Si(110):H, one H on each top Si atom, after substituting F for 9.6 H per nm², removal of one surface atom as SiF2(g), 1.25 nm² cell | RPBE//r2SCAN+rVV10 (remark: not checked against measurements; an upper bound) | removal energy (at the easiest site found, with any ligands taken from the surface): 2.26 eV
pristine Cu(111), reaction C6H13S* + H2O → HexSH + OH* at a full inhibitor layer of hexanethiol (bound by HexSH → C6H13S* + ½ H2; 6.1 per nm²), 1.48 nm² cell | rev-vdW-DF2//r2SCAN+rVV10 (remark: r2SCAN+rVV10 missed its lab check on layers' densities and losses; a higher saddle may lie on the way) | transition-state energy (relative to the separated reactants): 1.22 eV | largest barrier from a minimum on the path itself: 0.79 eV
benzaldehyde adsorbed on amorphous SiO2 with 2.1 OSiMe3 and 2.1 OH per nm², coverage 0.69 per nm², intact | rev-vdW-DF2//r2SCAN+rVV10 (remark: not checked against measurements; one small patch, and a learned potential made the glass; the surface is metastable, as it has a lower form; at best metastable, as a reacted form is lower in r2SCAN+rVV10) | adsorption energy (negative if bound): -0.63 eV
isolated Mo atom on W(110) with a (2×1) O superstructure (1/2 ML, triply coordinated hollow sites), including any reaction with the surface | RPBE (remark: the same calculation in r2SCAN+rVV10 missed its lab check; it reacts with the surface, and a lower structure may well be missing) | binding energy against the free atom (positive if bound): 3.39 eV
gas-phase reaction Zr(NMe2)2(OH)2 → Zr(NMe2)(OH)2 + NMe2 | ωB97M-V//PBE0-D3(BJ) (remark: not checked against measurements) | bond dissociation enthalpy at 298 K: 352.7 kJ/mol | Gibbs energy of reaction at 298 K and 1 bar: 303 kJ/mol | Gibbs energy of reaction at 500 K and 1 bar: 268 kJ/mol | Gibbs energy of reaction at 700 K and 1 bar: 234 kJ/mol
non-crystalline In-Ga oxide of metal composition In:Ga = 3:1, O atom (neighbours Ga at 1.84 Å (which has 3 O), Ga at 1.95 Å (4 O), In at 2.20 Å (6 O); 2.4 Å from the defect) at an O vacancy holding one H (charge +1; as H on metal; the missing O was bonded to 1 In and 2 Ga; nearest metals Ga at 1.8 Å, Ga at 2.2 Å, In at 2.3 Å, In at 3.2 Å and Ga at 3.2 Å) | DFT-r2SCAN (remark: not checked against measurements; a learned potential made the glass; without the cell's charged background, about 0.2 eV higher per unit of positive charge; with the core hole its sign may differ) | initial-state O 1s binding-energy shift (relative to its element's mean in the defect-free film): 0.47 eV | initial-state O 1s binding-energy shift (relative to the same atom without the defect): 0.57 eV
interstitial N in a W(110)/m-HfO2(010)/W(110) stack, 1.3 Å from the electrode's outer plane at interface 1, 9.4×10¹³ per cm² | LAK (remark: one site in one model; only its sign was checked against measurements) | shift of the electron barrier (positive if the effective work function rises): 0.12 eV
pair of neutral F and Mn atoms in vacuum, lowest electronic state found, relative to the separate atoms | scalar-relativistic Hartree-Fock (remark: not checked against measurements) | interaction energy (0.125 Å apart): 10969.9 eV | interaction energy (0.15 Å apart): 7955.4 eV | interaction energy (0.2 Å apart): 4531.4 eV | interaction energy (0.25 Å apart): 2809.4 eV | interaction energy (0.3 Å apart): 1871.6 eV | interaction energy (0.35 Å apart): 1313.3 eV
Ru2Al3 (I4/mmm), Ru on Al's site paired with one Al vacancy | RPBE (remark: the same calculation in r2SCAN missed its lab check on diffusion in compounds; its lowest form is Ru vacancy plus 2 × Ru on Al's site; a lower path may exist; uses lower magnetic states in which it wasn't relaxed) | migration barrier (along c): 2.49 eV | activation energy of diffusion, formation plus migration (along c, stoichiometric crystal at 300 °C): 5.63 eV | saddle-point energy relative to the unreconstructed defect (along c): 2.16 eV
non-crystalline In-Zn oxide of metal composition In:Zn = 1:3, H atom (neighbours Zn at 1.89 Å (which has 5 O), Zn at 2.18 Å (4 O); nearest O at 2.19 and 2.48 Å) with the most spin in its sphere at interstitial H (charge 0; as H on metal; nearest metals Zn at 1.9 Å, Zn at 2.2 Å, Zn at 2.7 Å, Zn at 2.7 Å and Zn at 2.9 Å) | LAK on r2SCAN geometries (remark: a learned potential made the glass; this form is never the stable one in HSE06) | net s spin on the atom (in its PAW sphere): 0.280 electrons
aqueous acid attack by H3O⁺ on cluster-modeled TiO2 (Ti(OH)3-OTi(OH)3) with hydrolytic Ti-O bond rupture, 3 further explicit waters, etchant at 1 mol/L, hydrolysis | ωB97M-V/C-PCM//B3LYP-D4 (remark: this method missed its lab check; includes the metal's uptake of water; the metal may hold too few waters; forms with a further bridge, which can be much lower, were left out) | Gibbs energy of the reactant complex relative to the separated reactants (25 °C): 4.6 kJ/mol | Gibbs energy of the transition state relative to the separated reactants (Ti-O breaks, 25 °C): 45.0 kJ/mol | Gibbs energy of the product complex relative to the separated reactants (25 °C): 34.0 kJ/mol
F-43m SiGe host with gallium incorporated at 3.7% of the germanium lattice positions (8.7×10²⁰ cm⁻³), ordered alloy, periodic array of neutral dopants, at the undoped r2SCAN lattice, no spin-orbit coupling | LAK on r2SCAN geometries (remark: not checked against measurements) | Fermi level below the valence band edge (undoped host with as many holes in jellium): 0.320 eV
Ti(NH3)Br4(a) → Ti(NH2)Br4(a) + H(a) on TiN(100)-N/Ti | harmonic transition-state theory on RPBE//rev-vdW-DF2 (remark: a much lower path may exist) | log10 of the forward rate constant in s⁻¹ (200 °C): -4.7 | log10 of the forward rate constant in s⁻¹ (300 °C): -1.8 | log10 of the forward rate constant in s⁻¹ (400 °C): 0.3 | log10 of the backward rate constant in s⁻¹ (300 °C, per site at unit coverages): 4.4
single H trapped at an O vacancy in amorphous In–Zn–O with an In:Zn cation ratio of 5:1, Fermi level at the conduction band minimum, against ½O2 and ½H2 | DD-PBE0 (remark: a learned potential made the glass; not checked against measurements) | standard deviation over sites of the formation energy (charge +1): 0.31 eV
reaction TiCl4(g) + 52/9 [Al(CH3)2Cl]2(g) + 13/2 H2(g) → Al3Ti(s) + 13/9 Al(CH3)3(g) + 52/9 Al(CH3)Cl2(g) + 4/3 AlCl3(g) + 13 CH4(g) | rev-vdW-DF2 (remark: this method missed its lab check, putting depositions too far uphill) | electronic reaction energy: -1.03 eV | reaction free energy with each gas at 1 bar (200 °C): -5.69 eV | reaction free energy with each gas at 1 bar (300 °C): -6.78 eV | reaction free energy with each gas at 1 bar (400 °C): -7.81 eV
tetragonal (P42/nmc) HfO2 with Zr on 75% of the cation sites, with the dopants filling adjacent cation planes in turn, normal to the polar phase's b axis, stress-free, Zr24Hf8O64 cell | r2SCAN+rVV10 | shortest edge of the pseudocubic cell: 5.073 Å | middle edge of the pseudocubic cell: 5.073 Å | longest edge of the pseudocubic cell: 5.195 Å
zinc-blende AlP, C substitutional on Al | DFT-HSE06 (remark: a lower state may be missing; this method missed its lab check on levels) | zero phonon line (hole capture at charge 0): 1.77 eV | relaxation energy (hole capture at charge 0): 0.23 eV | mean phonon energy (hole capture at charge 0): 46 meV | lower bound on the Huang Rhys factor (hole capture at charge 0): 5.1 | classical barrier to nonradiative capture (hole capture at charge 0): 2.54 eV | emission peak if radiative (hole capture at charge 0): 1.54 eV
non-crystalline InGaZnO4, O atom (bonded to 2 In, 1 Ga and 1 Zn; 2.52 Å from the defect) at an O vacancy holding one H (charge +1; as H on metal; the missing O was bonded to 2 In, 1 Ga and 1 Zn; nearest metals Ga at 2.0 Å, In at 2.3 Å, Zn at 2.3 Å, In at 2.4 Å and Zn at 3.3 Å) | DFT-r2SCAN (remark: such values missed their lab check; a learned potential made the glass) | quadrupole coupling C_Q of ¹⁷O: 1.88 MHz | field-gradient asymmetry η: 0.32
non-crystalline In-Zn oxide of metal composition In:Zn = 1:1, O atom (neighbours In at 2.11 Å (which has 5 O), In at 2.18 Å (5 O), In at 2.28 Å (5 O), In at 2.46 Å (6 O)), defect-free, quenched sample 3, 1 eV broadening, energy scale calibrated to ZnO's measured peak | r2SCAN with a full core hole (remark: such values missed their lab check; a learned potential made the glass) | onset of the O K-edge absorption (where the cross-section reaches 0.25 Mb): 531.51 eV | centroid of the O K-edge absorption (over 528 to 548 eV): 537.64 eV | peak energy of the O K-edge absorption (1st of 3 peaks): 533.3 eV | peak energy of the O K-edge absorption (2nd of 3 peaks): 535.4 eV | peak energy of the O K-edge absorption (3rd of 3 peaks): 544.9 eV
rutile GeO2 (P42/mnm), interstitial Ru | r2SCAN with HSE06 band edges (remark: a lower state may be missing; an unsure finite-size correction; such peaks were too low in GaN) | emission peak if radiative (electron capture at charge +3): 1.59 eV
a 3-layer stack of GaSe in AbbA CaaC AccA stacking, sites lettered from the bottom, anions in capitals | r2SCAN+rVV10 | spacing between the facing atomic planes of layers 1 and 2 (from the bottom): 3.296 Å | spacing between the facing atomic planes of layers 2 and 3 (from the bottom): 3.327 Å
pair of neutral Kr and Sb atoms in vacuum, lowest electronic state found, head-on collision, by centre-of-mass energy | scalar-relativistic MP2 (remark: not checked against measurements) | distance of closest approach (at 1 eV): 2.778 Å | distance of closest approach (at 3 eV): 2.314 Å | distance of closest approach (at 10 eV): 1.869 Å | distance of closest approach (at 30 eV): 1.549 Å | distance of closest approach (at 100 eV): 1.213 Å | distance of closest approach (at 300 eV): 0.937 Å
gaseous Mn(MeCp)⁻, sextet, anion of: (methylcyclopentadienyl)manganese | ωB97X-D3(BJ) | shortest Mn-C distance (center to ligand): 2.750 Å | longest Mn-C distance (center to ligand): 2.770 Å
Si-O bond breaking by aqueous HF/H3PO4 etchant in the Si(OSiH3)2(CH3)-OSiH3 cluster model of low-k carbon-doped oxide, 3 further explicit waters, etchant at 1 mol/L, its parts already together, associative path | ωB97M-V/C-PCM//B3LYP-D4 (remark: this method missed its lab check; in ωB97M-V/SMD it lies below a neighboring minimum, so is no barrier from that side) | Gibbs energy of the second transition state relative to the separated reactants (2 H transfers, 25 °C): 81.5 kJ/mol
Dy2O3 (dysprosium oxide) (Ia-3), Ca substitutional on Dy, on the 8a site with 6 O neighbours at a mean 2.28 Å | r2SCAN with HSE06 band edges + a polaron self-interaction correction (remark: such peaks were too low in GaN; this method missed its lab check on levels) | emission peak if radiative (electron capture at charge 0): 3.47 eV
decomposition of adsorbed Co(cyclo[CCHCHCHCH])(CO)2 to adsorbed Co(CO)2 and adsorbed cyclo[CCHCHCHCH] on the Al/Co termination of CoAl(110) | harmonic transition-state theory on RPBE//rev-vdW-DF2 (remark: no saddle, and the path may rise further) | log10 of the forward rate constant in s⁻¹ (200 °C): 1.4 | log10 of the forward rate constant in s⁻¹ (300 °C): 3.6 | log10 of the forward rate constant in s⁻¹ (400 °C): 5.1 | log10 of the backward rate constant in s⁻¹ (300 °C, per site at unit coverages): 7.5
reaction CHFBrI(g) + e⁻ → CHFBr⁺(g) + I⁻(g) + e⁻ | ωB97M-V//ωB97X-D3(BJ) (remark: not checked against measurements) | thermochemical threshold energy at 0 K: 7.35 eV
conversion of H2O + Zr(OH)3(OHf(OH)3) to Hf(OH)4 + Zr(OH)4 in water, undissociated molecules at 1 mol/L in pure water, no explicit solvent | DLPNO-CCSD(T)/CBS//B3LYP-D4 plus ωB97M-V/SMD solvation (remark: checked against only a few measurements) | Gibbs energy of reaction at 25 °C: 12.4 kJ/mol
O_i in a-In-Ga-O (In:Ga = 1:5), at a site where it rests at charge 0 as a peroxide ion, with O bonded to Ga at 1.94 Å, Ga at 1.95 Å, and O bonded to Ga at 1.94 Å | DFT-HSE06 (remark: a learned potential made the glass; not checked against measurements, and a related check on crystals missed; a single hole may be bound too weakly; one site in one model; includes a lasting rearrangement of the glass) | transition level below conduction band (-1/-2): 1.75 eV | transition level above valence band (-1/-2): 1.04 eV
amorphous In-Ga oxide (In:Ga = 1:2), O atom (bonded to 1 In and 2 Ga; 2.75 Å from the defect) at an O vacancy holding one H (charge -1; as H on metal; the missing O was bonded to 4 Ga; nearest metals Ga at 1.7 Å, Ga at 2.0 Å, Ga at 2.2 Å, Ga at 2.2 Å and Ga at 3.3 Å) | DFT-r2SCAN (remark: not checked against measurements; a learned potential made the glass; it may ionize in a larger cell; metals trap two of the electrons, and in HSE06 such forms are almost never as stable as charge +1; without the cell's charged background, about 0.2 eV higher per unit of positive charge; with the core hole its sign may differ) | initial-state O 1s binding-energy shift (relative to its element's mean in the defect-free film): 0.82 eV | initial-state O 1s binding-energy shift (relative to the same atom without the defect): 0.20 eV
reaction Nb(CH3NCH2)(N(CH3)2)* → Nb(N(CH3)2)* + CH3NCH2* on Si-terminated NbSi2(10-12) | r2SCAN+rVV10//rev-vdW-DF2 (remark: the same calculation in rev-vdW-DF2 missed its lab check; the saddle has no imaginary mode on a rigid slab) | activation barrier from the adsorbed reactant: 1.35 eV
protolytic elimination of HF from WOF4 + HCl to form WOClF3 in the gas phase | PBE0-D3(BJ)//ωB97X-D3(BJ) (remark: the same calculation in ωB97M-V missed its lab check on transition metals' reaction enthalpies) | reaction enthalpy at 298 K: 20.8 kJ/mol